DFT results

Q: What does HSE06 give for Ru substituting for Cd in chalcopyrite CdSnAs2 (I-42d) (1 in 8)?
A: The computed width of the largest electronic gap close to EF is 0.276 eV and the computed energy gap between occupied and unoccupied states is 0.000 eV.
As measured, undoped CdSnAs2 (chalcopyrite, I-42d) has a band gap of 0.26 eV.

Task: estimate the HLE17 result for Lu substituting for Sr in Sr2ScBiO6 (R-3) (1 in 8).
Answer: computed width of the largest electronic gap close to EF 2.115 eV and computed energy gap between occupied and unoccupied states 0.000 eV

Q: What does DSH give for Ba3NiGe2O8 (P-3m1) (remark: doubtful)?
A: The computed width of the largest electronic gap close to EF is 6.715 eV.

Task: estimate the HSE06 result for Sc2Cu2Hf2AsS7 (P1) (close pair).
Answer: computed width of the largest electronic gap close to EF 0.725 eV and computed energy gap between occupied and unoccupied states 0.725 eV